Simulation summary

Crystal & Space group & Case & Method & Theoretical smallest direct gap [eV] \\
\hline
ordered Sb2SSe0.5Te1.5 & Cm & - & GW (G0W0 from r2SCAN) & 0.717 \\
(001) BaSn2Te3 surface & C2/c & 8.7 Å thin film & HSE & 1.529 \\